First-principles data

compound & system & functional & remark & result \\
\hline
parallel bilayer CaBr2 (CdI2 prototype) in the laterally shifted AbC BcA stacking & stacking listed bottom to top, anions in uppercase & r²SCAN+rVV10 & not checked against measurements & valence band maximum relative to the vacuum above (at 0.20 of the way from Γ to K) -7.810 eV; share of the valence band maximum on layer 1 from the bottom 50 %; share of the valence band maximum on layer 2 from the bottom 50 %; conduction band minimum relative to the vacuum above (at M) -2.549 eV; share of the conduction band minimum on layer 1 from the bottom 50 %; share of the conduction band minimum on layer 2 from the bottom 50 % \\
a bilayer of GaSe-type Ga2SeTe (Se-Ga-Ga-Te from the bottom) on ZrSe2 in AbC BccB stacking & sites lettered from the bottom, anions in capitals, strained to a common lattice & rev-vdW-DF2 & not checked against measurements; rough, as the gap is nearly or fully closed & valence band maximum relative to the vacuum above -4.957 eV; conduction band minimum relative to the vacuum above -4.907 eV \\